Simulation summary

r²SCAN predicts that Mg diffusion along the (10-12)[1-210] symmetric tilt grain boundary in hcp Ru (remark: this method missed its lab check) has an E_segr vs the solute in its ground-state site in bulk Ru (<0 = bound) of -0.59 eV.

r2SCAN+rVV10 predicts that the reaction Ga-O-H* + InMe3 → Ga-O-InMe2* + CH4 (next cycle's ligand exchange; following O-H* + GaMe3 → O-GaMe2* + CH4 and then O-GaMe2* + H2O → O-GaMe(OH)* + CH4 and then O-GaMe(OH)* + H2O → O-Ga(OH)2* + CH4; the grafted Ga is bonded to one O and one OH of the surface) on α-cristobalite SiO₂(101) with a single-silanol density of 4.9 nm⁻² (1.63 nm² cell) (remark: the reference surface relaxed to a lower form; the starting fragment isn't quite the equation's) has a position of the slab's highest filled level on the vacuum scale prior to the reaction step of -7.74 eV, a slab ε_LUMO referenced to the vacuum level (before reaction) of -1.67 eV and a change in outward dipole moment per cell from the initial surface to the transition state of 0.26 e Å.

RPBE//rev-vdW-DF2 predicts that the reaction TiI* → Ti* + I* on Al-terminated γ-TiAl(110) precovered with 17.5 Al per nm² (1.37 nm² cell) has an energy barrier for the surface reaction from the adsorbed initial state of 1.05 eV, a transition-state energy relative to the separately adsorbed products of 0.28 eV and a transition-state destabilisation relative to the clean surface, both energies referenced to the gas (positive = less stable) of 0.31 eV.

one-shot HSE06 on r2SCAN+rVV10 orbitals and geometries predicts that a free-standing (101) film of 6 cation layers cut from anatase (I41/amd) TiO2 (2×1 cell, bare, doped with 1 Zn for Ti and 1 O vacancy per 39 Å² cell, dopants in the middle layers) (remark: not checked against measurements; one-shot gaps come out too wide in this compound; the k-mesh can miss a band edge) has an electron affinity (E_vac − EC), higher-E_vac face of 4.13 eV, a depth of the conduction band minimum below the lower of the two surface vacuum levels of 4.04 eV and a calculated bandgap (counting any surface states) of 4.30 eV.

PBEsol ΔSCF on r2SCAN geometries gives the sulfur–sulfur complex (SC–SC) in cubic diamond (C) (charge 0, atom: S with 1 S at 1.63 Å and 3 C at 1.72 Å, part of the defect) (remark: such values missed their lab check, which had only other elements; one k-point can split like atoms by about 0.3 eV) a S 2p core-level binding energy shift relative to substitutional S on the C site in charge state +2 of -5.10 eV.

LAK on r2SCAN geometries predicts that an O atom (bonded to 4 Zn; 3.17 Å from the defect) at interstitial H (charge -1; as a hydroxyl; nearest metals Zn at 2.5 Å, Ga at 2.5 Å, Zn at 2.6 Å, Zn at 2.7 Å and Zn at 3.0 Å) in gallium zinc oxide (amorphous, 1 Ga per 2 Zn) (remark: such values missed their lab check; a learned potential made the glass; metals trap two of the electrons, and in HSE06 such forms are almost never as stable as charge +1; includes a lasting rearrangement of the glass) has a ¹⁷O NMR quadrupolar coupling parameter C_Q of 1.87 MHz.

HSE06 predicts that the carbon–fluorine complex (CAl–FO) in sapphire (Al₂O₃) (charge +3, spin 1/2, about C1 symmetry, nucleus: O with 3 Al at 1.88 to 2.00 Å, with the most spin) has an isotropic ¹⁷O HFCC of -52.5 MHz, an axial component of the ¹⁷O hyperfine tensor, (A∥ − A_iso)/2 of -118 MHz, a ¹⁷O quadrupolar coupling constant CQ of -12.0 MHz, an asymmetry parameter of the electric-field-gradient (EFG) tensor of 0.22, a N↑ − N↓ in the atom's Voronoi cell of 0.757 electrons and an atomic s spin population ρs (PAW sphere) of 0.012 electrons.

r²SCAN predicts that Al on Si's site with added H near the interface of nitrided SiO2 on the polar faces of 4H-SiC (0.5 Å into the 4H-SiC from interface 1, the Si face, (0001), of 4H-SiC against nitrided SiO2) (remark: one site in one model; its depth differs with its charge; not checked against measurements) has a ΔE_pass (molecular H₂ reference, EF at 4H-SiC midgap, negative if exothermic) of -0.60 eV.

RPBE//rev-vdW-DF2 predicts that the reaction Co(acac)3(g) + SiH4(g) → CoSi(s) + 9/2 C2H4(g) + 6 CO(g) + 7/2 H2(g) (acac: acetylacetonate) (remark: this method missed its lab check, putting depositions too far uphill) has an electronic energy of reaction of 6.98 eV, a reaction free energy at 200 °C with each gas at 1 bar of -2.92 eV, a reaction free energy at 300 °C with each gas at 1 bar of -4.74 eV and a reaction free energy at 400 °C with each gas at 1 bar of -6.54 eV.

LAK on r2SCAN geometries gives a Ga atom (bonded to 4 O; 3.97 Å from the defect) at an O vacancy (charge +2; the missing O was bonded to 3 In and 1 Zn; nearest metals In at 2.3 Å, In at 2.3 Å, Zn at 2.5 Å, In at 2.5 Å and Ga at 3.4 Å) in amorphous indium gallium zinc oxide with an atomic ratio of In:Ga:Zn = 3:2:1 (remark: such values missed their lab check; a learned potential made the glass; includes a lasting rearrangement of the glass) a ⁷¹Ga QCC (C_Q) of 17.8 MHz.

r²SCAN predicts that nitrogen at an interstitial site (Nᵢ) in intermetallic RuTi (space group Pm3̄m) (most stable site, N next to 2 Ru and 4 Ti) (remark: rough, from a coarse k-mesh) has a trace of the relaxation volume tensor of 8.7 Å^3.

PBE0-D3(BJ) on r2SCAN+rVV10 geometries gives the reaction Ti-O + H2 → Ti-H + H-O of one molecule with one Ti-O bond in amorphous phase of SrTiO₃ (at one 1.98 Å bond picked for a low transition state, with the attacked Ti bonded to 5 O, and the leaving O to 3 Ti and 1 Sr at angles of 96°, 107° and 156° to the bond) (remark: a learned potential made the glass) a calculated HOMO–LUMO gap at Γ of the initial molecule-free cell of 5.65 eV and a calculated zone-centre energy gap of the cell before the neighbouring molecule reacts of 5.64 eV.

r2SCAN+rVV10 gives In_5 on β-Si₃N₄(101̄0) (4.5 NH₂ nm⁻² and 4.5 NH nm⁻²) (unreacted with the surface) (remark: this method missed its lab check; the flat form isn't level) an energy difference between heaped or upright and flat-lying structures (former minus latter) of -0.43 eV.

r2SCAN on HSE06 geometries predicts that the tungsten–vacancy complex (WHf–VO) in monoclinic HfO₂ (space group P2₁/c) (charge -2, spin 1, on the O site with 3 Hf at a mean 2.08 Å, about C1 symmetry, nucleus: Hf with 7 O at 2.05 to 2.26 Å, 3.73 Å from the atom with the most spin) (remark: the ground state is unsure) has a N↑ − N↓ in the atom's Voronoi cell of 0.011 electrons.

rev-vdW-DF2 predicts that an adlayer of vtms on Al/Cu-terminated θ-CuAl2(101) (1.41 nm² cell, vtms: vinyltrimethylsilane, SiC5H12) (remark: the surface itself rearranges; a forced packing, past saturation) has a Φ(θ = 4.3 nm⁻²) of 4.06 eV and a mean Bader charge per adsorbate at 4.3 per nm² of -1.10 e.

HSE06-D3(BJ)//r2SCAN+rVV10 with a CCSD(T) cluster correction predicts that the reaction GeCl2(g) + H* → GeHCl2* (insertion in a surface bond) at a surface Ge atom on hydrogen-covered germanium (111) surface (1.25 nm² cell) (remark: not checked against measurements) has a surface reaction barrier from the adsorbed reactant, E_act of 1.09 eV, a ΔE‡ measured from the infinitely separated reactants of 0.60 eV, an activation energy of the reverse reaction of 1.81 eV and a maximum uphill energy along the reaction pathway, from any state to any later one of 1.09 eV.

r2SCAN+rVV10 predicts that the reaction Si-O + H2 → Si-H + H-O of one molecule with one Si-O bond in amorphous phase of Hf₂Si₂O₅N₂ (at one 1.63 Å bond picked for a low product, with the attacked Si bonded to 1 O and 3 N, and the leaving O to 1 Si and 2 Hf at angles of 123° and 126° to the bond) (remark: a learned potential made the glass; the highest of 2 saddles; a higher saddle may lie on the way) has a change in zero-point energy from the isolated gas molecule and empty glass to the transition state of 0.28 eV.

r²SCAN predicts that Ar diffusion in Rh (bulk) (remark: this method missed its lab check) has a relative stability of substitutional Ar (energy above the lowest-energy Ar state there) of 0.00 eV and an energy of the Ar–vacancy pair on the Rh lattice sites above the Ar ground-state configuration there of 0.36 eV.

HSE06 predicts that mercury on the aluminum site (HgAl) in wurtzite AlN (charge +1, spin 1, about Cs symmetry, nucleus: N with 3 Al at 1.85 to 1.90 Å and 1 Hg at 2.11 Å, 3.52 Å from the atom with the most spin, mean of 2 alike) has an isotropic part of the nitrogen-14 hyperfine tensor of 1.26 MHz, a ¹⁴N anisotropic hyperfine constant b (A∥ = a + 2b) of 3.94 MHz, a quadrupolar coupling constant CQ for nitrogen-14 of 3.03 MHz, an asymmetry parameter of the electric-field-gradient (EFG) tensor of 0.08, a N↑ − N↓ in the atom's Voronoi cell of 0.175 electrons and an atomic s spin population ρs (PAW sphere) of 0.003 electrons.

G0W0@ωB97X-D3(BJ)//ωB97X-D3(BJ) predicts that gaseous GeCl4(PMe3) (name: tetrachloro(trimethylphosphine)germanium) (remark: not checked against measurements) has a binding energy of occupied level 14, counted from the highest, with levels of like energy grouped of 23.6 eV, a binding energy of occupied level 15, counted from the highest, with levels of like energy grouped of 23.8 eV, a binding energy of occupied level 16, counted from the highest, with levels of like energy grouped of 24.5 eV, a binding energy of occupied level 17, counted from the highest, with levels of like energy grouped of 25.3 eV and a binding energy of occupied level 18, counted from the highest, with levels of like energy grouped of 25.8 eV.

rev-vdW-DF2 predicts that an ordered monolayer of the thiol C10H5F17S (R-SH → RS* + ½ H2, R = 1H,1H,2H,2H-perfluorodecyl) on clean Ni(111) single-crystal surface (2.75 molecules per nm², 1 per cell) (remark: not checked against measurements) has a reaction energy per molecule relative to the uncoated surface and gas-phase molecules (negative = favorable) of -2.35 eV, a monolayer formation energy per unit area from the uncoated surface and the gas (negative if favourable) of -6.5 eV/nm² and a bare-surface work function Φ0 of 5.36 eV.

rev-vdW-DF2 gives the loss of one F atom from adsorbed CF₃ to the Ir(100) surface, leaving CF₂* and F* a d(F–C) at the transition state for the bond being cleaved of 1.82 Å, a magnitude of the TS imaginary frequency with the slab atoms held fixed of 276 1/cm, a q_ads(TS), net Bader charge of -0.46 e and a ZPE(TS) − ZPE(reactant state) of -0.04 eV.

r2SCAN-D4/SMD//B3LYP-D4 gives wet-chemical oxidation of the Si-Si bond in the silicon model cluster SiH₃-SiH₃ by aqueous HO₂⁻ (no further explicit waters, etchant at 1 mol/L, multistep oxidation) (remark: this method missed its lab check; with so few waters the separated reactants lie too high, so the etchant seems too reactive) a free energy of the pre-reaction complex with respect to the isolated reactants at 25 °C of 21.8 kJ/mol, a first transition-state free energy referenced to the reactants at infinite separation (silicon–oxygen bond formation, 25 °C) of 28.4 kJ/mol, a relative Gibbs free energy of Int1 (bond unbroken, 25 °C, separated reactants = 0) of -18.4 kJ/mol, a Gibbs energy of the second transition state relative to the separated reactants, Si–O forms and Si–O breaks, 25 °C of 15.9 kJ/mol, a Gibbs free energy of the second intermediate (adduct) relative to the separated reactants at 25 °C of -18.9 kJ/mol and a Gibbs energy of the third transition state relative to the separated reactants (Si-O forms, Si-Si breaks and O-O breaks, 25 °C) of -20.9 kJ/mol.

ωB97M-V/SMD//B3LYP-D4 gives the rupture of the Si–N linkage of Si(NH₂)(OH)₂-NH₂, a molecular model of silicon nitride, by HF together with HCl in aqueous medium (3 further explicit waters, etchant at 1 mol/L, its parts already together, associative path) (remark: this method missed its lab check) a Gibbs energy ΔG at 25 °C of the third intermediate (an adduct) referenced to infinitely separated reactants of -117.7 kJ/mol, a Gibbs free energy of the fourth transition state (Si-N bond cleavage) relative to the separated reactants at 25 °C of -76.8 kJ/mol and a ΔG of the product complex vs. separated reactants (25 °C) of -156.4 kJ/mol.